DFT results

rhombohedral perovskite potassium niobate, (0001) biaxial strain, ε_∥ = +2%, ε_⊥ = 0
functional: LDA
average electron effective mass: 0.69 m_e

Al4 As1 P3 (Amm2)
functional: r²SCAN
average electron effective mass: 0.31 m_e

As2 Cr1 K1 O7 (C2), -3% (001) biaxial strain
functional: PBEsol
remark: doubtful: the cells may differ in a second way, such as a distortion that only some of them made, so their differences needn't come from the stated change
average electron effective mass: 0.72 m_e

ZrNBr, sheet
functional: RPBE
average electron effective mass: 0.58 m_e

CaAl2SnO6 (calcium aluminum tin oxide) (R32), pressurized to 10 GPa
functional: r²SCAN
average electron effective mass: 0.37 m_e

cubic perovskite PTO
functional: r²SCAN
remark: doubtful
average electron effective mass: 0.72 m_e

NaI (Fm-3m)
functional: PW91
average electron effective mass: 0.29 m_e

alpha-quartz silica (P3_221)
functional: LDA
average electron effective mass: 0.49 m_e
lab value: SiO2 (amorphous): electron mass = 0.5 m_e (film, tunnelling effective mass, thermally grown thin oxide, Fowler-Nordheim tunnelling)

CaHfTa2O8 (calcium hafnium tantalum oxide) (P2), -0.8% uniaxial deformation along [001]
functional: optB88-vdW
remark: doubtful
average electron effective mass: 1.52 m_e

Hf2 N4 Si1 (I-42d), +1.2% (001) biaxial strain
functional: PBE
average electron effective mass: 0.59 m_e

Zn2CdWO6 (Imm2)
functional: PBEsol
average electron effective mass: 0.43 m_e

Hf1 Se8 Si2 Zr1 (I-4m2)
functional: r²SCAN
average electron effective mass: 0.23 m_e

2H-ScCuO2, pressurized to 3 GPa
functional: LDA (VWN)
average electron effective mass: 1.08 m_e

c-Zr3N4 (I-43d)
functional: WC
average electron effective mass: 0.35 m_e

In2 S1 Se1 (Pmn2_1)
functional: LDA
average electron effective mass: 0.18 m_e

cubic CsGeI3 (Pm-3m)
functional: PBEsol
remark: doubtful: the gap is so narrow that the bands may be inverted
average electron effective mass: 0.06 m_e